Formula  Symmetry  System  Theory  Result
La<sub>5</sub>CS<sub>4</sub>(110) slab  I4/m  film thickness 6.4 Å  PBEsol  E<sub>vac</sub> − E<sub>F</sub> 2.58 eV
MgV<sub>4</sub>O<sub>8</sub>  Pm  -  r2SCAN+D3(BJ)-ATM  N(E) within ~0.4 eV of E<sub>F</sub> 0.415 states/eV per atom; spin polarization near E<sub>F</sub> 100 %; maximum site-projected spin moment 1.392 μ_B